Crystal; Symmetry; System; Theory; Remark; Result
rhombohedral LaAlO₃; R3̄c, #167; F_O-N_O associate, in its lowest form at each charge; r²SCAN; "rough, as the host's stress is far from linear; not checked against measurements"; "minimum principal component of the elastic dipole tensor for q = 0 (positive = expansive) 1.8 eV; median of the three elastic dipole tensor eigenvalues for the defect with charge 0 (positive when the crystal tends to expand) 2.6 eV; highest principal component of the elastic dipole tensor, P_max (charge state 0, positive for expansion of the host) 7.2 eV"
baddeleyite (ZrO₂); -; C_O-Si_Zr associate, in its lowest form at each charge; HSE06; "the supercell may bias an open shell's anisotropy; not checked against measurements"; "lowest eigenvalue of the elastic dipole tensor in charge state +3, with the Fermi level at the VBM (positive for lattice expansion) -2.7 eV; intermediate principal component of the defect elastic dipole in charge state +3, Fermi energy at the valence-band maximum, positive for a defect that expands the host 0.4 eV; largest eigenvalue of the defect force-dipole tensor at charge +3, with the Fermi level at the valence band edge (positive when the defect expands the lattice) 7.8 eV"
baddeleyite-type HfO₂; -; Ba_Hf-Hᵢ associate, in its lowest form at each charge; DD-r²SCAN; not checked against measurements; "lowest eigenvalue of the elastic dipole tensor in charge state -1, with the Fermi level at the VBM (positive for lattice expansion) 17.4 eV; intermediate principal component of the defect elastic dipole in charge state -1, Fermi energy at the valence-band maximum, positive for a defect that expands the host 31.4 eV; largest eigenvalue of the defect force-dipole tensor at charge -1, with the Fermi level at the valence band edge (positive when the defect expands the lattice) 35.9 eV"
beta-Ga₂O₃; C2/m, #12; Zn_Ga-Zn_Ga associate, in its lowest form at each charge; HSE06; "the pair may not be bound; not checked against measurements"; "lowest eigenvalue of the elastic dipole tensor in charge state -2, with the Fermi level at the VBM (positive for lattice expansion) 6.2 eV; intermediate principal component of the defect elastic dipole in charge state -2, Fermi energy at the valence-band maximum, positive for a defect that expands the host 7.0 eV; largest eigenvalue of the defect force-dipole tensor at charge -2, with the Fermi level at the valence band edge (positive when the defect expands the lattice) 9.0 eV"
c-Si; -; Ga_Si-S_Si associate, in its lowest form at each charge; DD-r²SCAN; -; "minimum principal component of the elastic dipole tensor for q = 0 (positive = expansive) -1.3 eV; median of the three elastic dipole tensor eigenvalues for the defect with charge 0 (positive when the crystal tends to expand) 2.3 eV; highest principal component of the elastic dipole tensor, P_max (charge state 0, positive for expansion of the host) 2.3 eV"
zircon-type ZrSiO₄; -; P_Si-V_Zr associate, in its lowest form at each charge; HSE06; not checked against measurements; "lowest eigenvalue of the elastic dipole tensor in charge state -3, with the Fermi level at the VBM (positive for lattice expansion) 10.4 eV; intermediate principal component of the defect elastic dipole in charge state -3, Fermi energy at the valence-band maximum, positive for a defect that expands the host 14.3 eV; largest eigenvalue of the defect force-dipole tensor at charge -3, with the Fermi level at the valence band edge (positive when the defect expands the lattice) 14.4 eV"
Si₂N₂O; Cmc2₁, #36; F_O-P_Si associate, in its lowest form at each charge; DD-r²SCAN; "the supercell may bias an open shell's anisotropy; not checked against measurements"; "lowest eigenvalue of the elastic dipole tensor in charge state +1, with the Fermi level at the VBM (positive for lattice expansion) -0.5 eV; intermediate principal component of the defect elastic dipole in charge state +1, Fermi energy at the valence-band maximum, positive for a defect that expands the host 1.8 eV; largest eigenvalue of the defect force-dipole tensor at charge +1, with the Fermi level at the valence band edge (positive when the defect expands the lattice) 6.0 eV"
C-type Y₂O₃; -; Ca_Y-F_O associate, in its lowest form at each charge; r²SCAN; not checked against measurements; "minimum principal component of the elastic dipole tensor for q = 0 (positive = expansive) 1.5 eV; median of the three elastic dipole tensor eigenvalues for the defect with charge 0 (positive when the crystal tends to expand) 2.2 eV; highest principal component of the elastic dipole tensor, P_max (charge state 0, positive for expansion of the host) 2.6 eV"
HfZrO4; Pc; La on Hf's site next to a vacancy of O, an ordered alloy, in its lowest form at each charge; HSE06; not checked against measurements; "lowest eigenvalue of the elastic dipole tensor in charge state -1, with the Fermi level at the VBM (positive for lattice expansion) 9.4 eV; intermediate principal component of the defect elastic dipole in charge state -1, Fermi energy at the valence-band maximum, positive for a defect that expands the host 14.6 eV; largest eigenvalue of the defect force-dipole tensor at charge -1, with the Fermi level at the valence band edge (positive when the defect expands the lattice) 17.8 eV"
diamond-cubic Ge; Fd3̄m, #227; V_Ge-V_Ge associate, in its lowest form at each charge; HSEsol; the spin is unsure; "lowest eigenvalue of the elastic dipole tensor in charge state -3, with the Fermi level at the VBM (positive for lattice expansion) -20.8 eV; intermediate principal component of the defect elastic dipole in charge state -3, Fermi energy at the valence-band maximum, positive for a defect that expands the host -12.8 eV; largest eigenvalue of the defect force-dipole tensor at charge -3, with the Fermi level at the valence band edge (positive when the defect expands the lattice) -11.1 eV"
3C-SiC; -; P_Si-V_Si associate, in its lowest form at each charge; r²SCAN; not checked against measurements; "lowest eigenvalue of the elastic dipole tensor in charge state -1, with the Fermi level at the VBM (positive for lattice expansion) -3.2 eV; intermediate principal component of the defect elastic dipole in charge state -1, Fermi energy at the valence-band maximum, positive for a defect that expands the host -2.8 eV; largest eigenvalue of the defect force-dipole tensor at charge -1, with the Fermi level at the valence band edge (positive when the defect expands the lattice) 5.5 eV"
CuAu-I ordered InGaAs₂; -; Mo_Ga, an ordered alloy, in its lowest form at each charge; DD-r²SCAN; not checked against measurements; "lowest eigenvalue of the elastic dipole tensor in charge state +1, with the Fermi level at the VBM (positive for lattice expansion) -0.2 eV; intermediate principal component of the defect elastic dipole in charge state +1, Fermi energy at the valence-band maximum, positive for a defect that expands the host 3.0 eV; largest eigenvalue of the defect force-dipole tensor at charge +1, with the Fermi level at the valence band edge (positive when the defect expands the lattice) 3.0 eV"
corundum (Al₂O₃); -; Zn_Al-Zn_Al associate, in its lowest form at each charge; HSE06; "the supercell may bias an open shell's anisotropy; not checked against measurements"; "lowest eigenvalue of the elastic dipole tensor in charge state -1, with the Fermi level at the VBM (positive for lattice expansion) 8.6 eV; intermediate principal component of the defect elastic dipole in charge state -1, Fermi energy at the valence-band maximum, positive for a defect that expands the host 18.5 eV; largest eigenvalue of the defect force-dipole tensor at charge -1, with the Fermi level at the valence band edge (positive when the defect expands the lattice) 22.2 eV"
wurtzite ZnO; P63mc; Pd on Zn's site, in its lowest form at each charge; HSE06; not checked against measurements; "lowest eigenvalue of the elastic dipole tensor in charge state -1, with the Fermi level at the VBM (positive for lattice expansion) 3.7 eV; intermediate principal component of the defect elastic dipole in charge state -1, Fermi energy at the valence-band maximum, positive for a defect that expands the host 4.7 eV; largest eigenvalue of the defect force-dipole tensor at charge -1, with the Fermi level at the valence band edge (positive when the defect expands the lattice) 8.0 eV"
wurtzite GaN; P63mc; Fe on Ga's site next to Sn on Ga's site, in its lowest form at each charge; r²SCAN; not checked against measurements; "minimum principal component of the elastic dipole tensor for q = 0 (positive = expansive) 10.7 eV; median of the three elastic dipole tensor eigenvalues for the defect with charge 0 (positive when the crystal tends to expand) 11.8 eV; highest principal component of the elastic dipole tensor, P_max (charge state 0, positive for expansion of the host) 12.5 eV"
ZB GaAs; -; Taᵢ, in its lowest form at each charge; DD-r²SCAN; -; "lowest eigenvalue of the elastic dipole tensor in charge state +1, with the Fermi level at the VBM (positive for lattice expansion) 5.0 eV; intermediate principal component of the defect elastic dipole in charge state +1, Fermi energy at the valence-band maximum, positive for a defect that expands the host 7.7 eV; largest eigenvalue of the defect force-dipole tensor at charge +1, with the Fermi level at the valence band edge (positive when the defect expands the lattice) 7.7 eV"
bixbyite In2O3; Ia-3; N on O's site next to Zr on In's site, in its lowest form at each charge; r²SCAN; not checked against measurements; "minimum principal component of the elastic dipole tensor for q = 0 (positive = expansive) 0.6 eV; median of the three elastic dipole tensor eigenvalues for the defect with charge 0 (positive when the crystal tends to expand) 0.9 eV; highest principal component of the elastic dipole tensor, P_max (charge state 0, positive for expansion of the host) 2.1 eV"
tetragonal rutile SnO₂; -; Nb_Sn-Zn_Sn associate, in its lowest form at each charge; HSE06; not checked against measurements; "lowest eigenvalue of the elastic dipole tensor in charge state -1, with the Fermi level at the VBM (positive for lattice expansion) -2.4 eV; intermediate principal component of the defect elastic dipole in charge state -1, Fermi energy at the valence-band maximum, positive for a defect that expands the host -1.6 eV; largest eigenvalue of the defect force-dipole tensor at charge -1, with the Fermi level at the valence band edge (positive when the defect expands the lattice) 2.4 eV"
c-BN; -; O_N-S_N associate, in its lowest form at each charge; DD-r²SCAN; not checked against measurements; "minimum principal component of the elastic dipole tensor for q = 0 (positive = expansive) 11.9 eV; median of the three elastic dipole tensor eigenvalues for the defect with charge 0 (positive when the crystal tends to expand) 27.5 eV; highest principal component of the elastic dipole tensor, P_max (charge state 0, positive for expansion of the host) 60.7 eV"
zinc-blende AlAs; F-43m; Ti on Al's site, in its lowest form at each charge; DD-r²SCAN; not checked against measurements; "minimum principal component of the elastic dipole tensor for q = 0 (positive = expansive) 2.4 eV; median of the three elastic dipole tensor eigenvalues for the defect with charge 0 (positive when the crystal tends to expand) 2.4 eV; highest principal component of the elastic dipole tensor, P_max (charge state 0, positive for expansion of the host) 3.9 eV"
fcc Ni; -; Si_Ni-V_Ni associate, in the lowest form on its migration path; PBEsol; "a rival form or path lies close; the same calculation in RPBE missed its lab check"; "minimum principal component of the elastic dipole tensor (positive = expansive) -6.2 eV; intermediate eigenvalue of the elastic dipole tensor (positive for lattice expansion) -5.5 eV; elastic dipole tensor, max. principal value (> 0 for expansion) -5.5 eV"
C; Fd3̄m, #227; Asᵢ, in the lowest form on its migration path; PBEsol; "a rival form or path lies close; the same calculation in r2SCAN missed its lab check"; "lowest eigenvalue of the elastic dipole tensor in charge state -1, with the Fermi level at the VBM (positive for lattice expansion) 41.8 eV; intermediate principal component of the defect elastic dipole in charge state -1, Fermi energy at the valence-band maximum, positive for a defect that expands the host 52.1 eV; largest eigenvalue of the defect force-dipole tensor at charge -1, with the Fermi level at the valence band edge (positive when the defect expands the lattice) 93.8 eV"
wurtzite AlN; -; B_Al-Hf_Al associate, in its lowest form at each charge; r²SCAN; not checked against measurements; "lowest eigenvalue of the elastic dipole tensor in charge state +1, with the Fermi level at the VBM (positive for lattice expansion) -5.6 eV; intermediate principal component of the defect elastic dipole in charge state +1, Fermi energy at the valence-band maximum, positive for a defect that expands the host -3.8 eV; largest eigenvalue of the defect force-dipole tensor at charge +1, with the Fermi level at the valence band edge (positive when the defect expands the lattice) -0.2 eV"
alpha-CaF₂; -; Zn_Ca-V_Ca associate, in the lowest form on its migration path; PBEsol; "a rival form or path lies close; not checked against measurements"; "lowest eigenvalue of the elastic dipole tensor in charge state -2, with the Fermi level at the VBM (positive for lattice expansion) 4.2 eV; intermediate principal component of the defect elastic dipole in charge state -2, Fermi energy at the valence-band maximum, positive for a defect that expands the host 5.7 eV; largest eigenvalue of the defect force-dipole tensor at charge -2, with the Fermi level at the valence band edge (positive when the defect expands the lattice) 7.7 eV"
low quartz (SiO₂); -; S_O-Oᵢ associate, in its lowest form at each charge; r²SCAN; not checked against measurements; "lowest eigenvalue of the elastic dipole tensor in charge state -2, with the Fermi level at the VBM (positive for lattice expansion) 8.6 eV; intermediate principal component of the defect elastic dipole in charge state -2, Fermi energy at the valence-band maximum, positive for a defect that expands the host 11.2 eV; largest eigenvalue of the defect force-dipole tensor at charge -2, with the Fermi level at the valence band edge (positive when the defect expands the lattice) 18.1 eV"
c-boron arsenide; -; Cu substitutional on B, most stable geometry for each charge state; DD-r²SCAN; "the spin is unsure; not checked against measurements"; "minimum principal component of the elastic dipole tensor for q = 0 (positive = expansive) 6.8 eV; median of the three elastic dipole tensor eigenvalues for the defect with charge 0 (positive when the crystal tends to expand) 7.4 eV; highest principal component of the elastic dipole tensor, P_max (charge state 0, positive for expansion of the host) 16.2 eV"
HfSiO₄; I4₁/amd, #141; Si_Hf-Si_Hf associate, in its lowest form at each charge; r²SCAN; not checked against measurements; "lowest eigenvalue of the elastic dipole tensor in charge state -2, with the Fermi level at the VBM (positive for lattice expansion) 13.5 eV; intermediate principal component of the defect elastic dipole in charge state -2, Fermi energy at the valence-band maximum, positive for a defect that expands the host 14.9 eV; largest eigenvalue of the defect force-dipole tensor at charge -2, with the Fermi level at the valence band edge (positive when the defect expands the lattice) 24.8 eV"
3C-GaP; -; Cd_Ga-Mg_Ga associate, in its lowest form at each charge; r²SCAN; not checked against measurements; "minimum principal component of the elastic dipole tensor for q = 0 (positive = expansive) -0.4 eV; median of the three elastic dipole tensor eigenvalues for the defect with charge 0 (positive when the crystal tends to expand) 12.1 eV; highest principal component of the elastic dipole tensor, P_max (charge state 0, positive for expansion of the host) 14.4 eV"
cubic CdTe; -; As_Te-Hᵢ associate, in its lowest form at each charge; r²SCAN; not checked against measurements; "minimum principal component of the elastic dipole tensor for q = 0 (positive = expansive) 0.0 eV; median of the three elastic dipole tensor eigenvalues for the defect with charge 0 (positive when the crystal tends to expand) 0.0 eV; highest principal component of the elastic dipole tensor, P_max (charge state 0, positive for expansion of the host) 0.6 eV"